Simulation summary

| compound | space group | case | functional | remark | result | experiment |
|---|---|---|---|---|---|---|
| Sn2SSe3 | P3m1, No. 156 | aluminum atom occupying a tin lattice site (site 1 of 4), 1 in every 12 substituted | TM | - | theoretical widest band gap in the vicinity of the Fermi level 0.498 eV; theoretical highest occupied to lowest unoccupied eigenvalue gap 0.000 eV | - |
| Ba3Fe2O5Br2 | I2_13, No. 199 | fluorine atom occupying an oxygen lattice site (4-fold site), 1 in every 10 substituted | r2SCAN | not the ground state | theoretical widest band gap in the vicinity of the Fermi level 1.225 eV | - |
| 2H-SnS2 | P-3m1 | Ge substituting for Sn, 1 in 9 | r2SCAN+D3(BJ) | - | theoretical widest band gap in the vicinity of the Fermi level 1.651 eV; theoretical highest occupied to lowest unoccupied eigenvalue gap 1.651 eV | undoped SnS2 (hexagonal, P-3m1): band gap = 2.3 eV |
| Cs2TlTiCl6 | R-3, No. 148 | - | vdW-DF-cx | - | theoretical widest band gap in the vicinity of the Fermi level 2.435 eV; theoretical highest occupied to lowest unoccupied eigenvalue gap 0.000 eV | - |
| beta-As2Te3 | R-3m, No. 166 | phosphorus atom occupying a tellurium lattice site (6-fold site), 1 in every 21 substituted | HSE06+D3(BJ) | - | theoretical widest band gap in the vicinity of the Fermi level 0.325 eV; theoretical highest occupied to lowest unoccupied eigenvalue gap 0.000 eV | undoped As2Te3 (amorphous): optical gap = 0.83 eV (298 K, from (αħω)^1/2 extrapolation) |
| BiIn3Se6 | P21/m | Pb substituting for In (site 2 of 3), 1 in 12 | BEEF-vdW | - | theoretical widest band gap in the vicinity of the Fermi level 0.528 eV; theoretical highest occupied to lowest unoccupied eigenvalue gap 0.000 eV | - |
| MgHg3Se2Te2 | Cmm2, No. 35 | - | evGW0@r2SCAN | - | theoretical widest band gap in the vicinity of the Fermi level 0.452 eV; theoretical highest occupied to lowest unoccupied eigenvalue gap 0.452 eV | - |
| SnGe3SeTe3 | Cm, No. 8 | - | HSEsol | - | theoretical widest band gap in the vicinity of the Fermi level 0.471 eV; theoretical highest occupied to lowest unoccupied eigenvalue gap 0.471 eV | - |
| NbW4S5Se5 | - | atomically thin sheet | PBEsol | - | theoretical widest band gap in the vicinity of the Fermi level 1.631 eV; theoretical highest occupied to lowest unoccupied eigenvalue gap 0.000 eV | - |
| ZrNbO4F | P222_1, No. 17 | nitrogen atom occupying an oxygen lattice site (next to 1 Nb), 1 in every 16 substituted | LDA | - | theoretical widest band gap in the vicinity of the Fermi level 1.787 eV; theoretical highest occupied to lowest unoccupied eigenvalue gap 0.210 eV | - |
| ZnIn2GeO6 | R3, No. 146 | - | HSE06 | - | theoretical widest band gap in the vicinity of the Fermi level 3.244 eV; theoretical highest occupied to lowest unoccupied eigenvalue gap 3.244 eV | - |
| Cd4Se3Te | Pm, No. 6 | neutral missing selenium atom (site 3 of 3), 32-atom simulation cell | evGW@r2SCAN | - | theoretical widest band gap in the vicinity of the Fermi level 2.151 eV; theoretical highest occupied to lowest unoccupied eigenvalue gap 2.151 eV | - |